Simulation summary

Compound, Symmetry, System, Method, Result, experimental value
ordered Mg₀.₂Zn₀.₈, #12, "Zn_{Mg} (q = 0), 30-atom cell", DFT-HSE06, density of electronic states g(E) within roughly 0.4 eV on either side of the Fermi level 0.265 states/eV per atom, -
Ca₂SrTe₃(010) surface, #71, 6.4 Å film, DFT-HSE06, mean NN distance 3.179 Å; film thickness (nucleus to nucleus) 3.531 Å; minimum interatomic distance 3.145 Å, -
α-nickel molybdate, -, "Mn_{Ni} (site 1 of 2), 1 in 4", GW (G0W0@r²SCAN), calculated largest spacing between adjacent energy levels near the Fermi level 2.371 eV; calculated energy separation between the highest filled and lowest empty states 2.371 eV, undoped NiMoO4 (C2/m): band gap = 2.2 eV
Pt₄Se₁₀Sn, #164, "Pb_{Sn}, 1 in 4", r²SCAN+D3(BJ), cell length a 3.758 Å; unit-cell parameter c 26.89 Å; average distance from the dopant site to its 6 nearest neighbors 2.793 Å; lattice volume change on a per-atom basis -0.506 %, -
Bi₆Ca₈Sr, #148, -, DFT-PBEsol, Debye temperature from elastic constants 139.9 K, -
Mg2Cu3P, P63/mmc, "As substituting for P, 1 in 6", DFT-PBEsol, density of electronic states g(E) within roughly 0.4 eV on either side of the Fermi level 0.238 states/eV per atom, -
Ag₂Au₃(110) surface, #83, 18.0 Å film, DFT-r2SCAN, mean NN distance 2.845 Å; film thickness (nucleus to nucleus) 17.20 Å; minimum interatomic distance 2.768 Å, -
PbTe₄Y₂, #12, -, DFT-PBEsol, E_form -1.1 eV per atom, -
CaClSTl, #160, "nanosheet, 2 layers", optB88-vdW, calculated lowest direct band-gap energy E_dir 1.051 eV, -
CuAgAl2S2Te2, P1, -, WC, vL (polycrystal) 4.470 km/s; polycrystalline shear wave velocity 2.148 km/s; Debye temperature from elastic constants 250.6 K, -
Mg2SSe, I-42d, -, DFT-r2SCAN, atomic volume 24 Å^3/atom, -
Al₄N₂SSi, #42, -, DFT-r2SCAN, atomic volume 15 Å^3/atom, -